Simulation summary

At the HSE06@PBE level, S2 Se1 Zn3 [P3m1] ((11$\bar{2}$0) biaxial strain, ε = +1.2%) shows a calculated band-gap energy of 2.28 eV. According to PW91, 2H-AlN ((10$\bar{1}$0) biaxial strain, ε = +1%) has a calculated band-gap energy of 3.98 eV. As measured, unstrained AlN (wurtzite, P63mc) has a band gap of 6.23 eV (direct). According to hybrid DFT (HSE06), alumotantite (AlTaO$_4$) ((010) biaxial strain, ε = -0.8%) has a calculated band-gap energy of 5.02 eV. According to HSEsol, a free-standing 2D crystal of Hf1 S2 has a calculated band-gap energy of 1.93 eV. At the PBE+D3(BJ) level, Hf1 Pt1 Se4 [P2/m] ((100) biaxial strain, ε = +1.5%) shows a calculated band-gap energy of 0.00 eV. According to GW (G0W0 from LDA), zinc-blende AlAs [F-43m] (-3% biaxial strain in the (001) plane) has a calculated band-gap energy of 1.70 eV. As measured, unstrained AlAs (F-43m) has a band gap of 2.16 eV (298 K). At the PW91 level, As1 Cs1 F6 [R$\bar{3}$] shows a calculated band-gap energy of 4.84 eV. According to rSCAN, O4 Si1 Ti1 [Cmmm] has a calculated band-gap energy of 1.48 eV.